| compound | system | functional | remark | log₁₀ of the rate of crossing the barrier from the gas, per free site, in s⁻¹, at p = 1 Torr and T = 400 °C | log₁₀ of the rate of crossing the barrier from the gas, per free site, in s⁻¹, at p = 1 Torr and T = 600 °C | log₁₀ of the rate of crossing the barrier from the gas, per free site, in s⁻¹, at p = 1 Torr and T = 800 °C | log₁₀ of the rate of crossing the barrier from the gas, per free site, in s⁻¹, at p = 1 Torr and T = 1000 °C |
|---|---|---|---|---|---|---|---|
| otherwise H-covered Si(111) | reaction Si2H6(g) → Si2H5* + H* (dissociative adsorption) at two neighbouring top atoms (bare Si and bare Si), 1.15 nm² cell | transition-state theory on RPBE//r2SCAN+rVV10 | r2SCAN+rVV10 missed its lab check on barriers; the saddle may be that of another motion | -0.1 | 0.4 | 0.8 | 1.0 |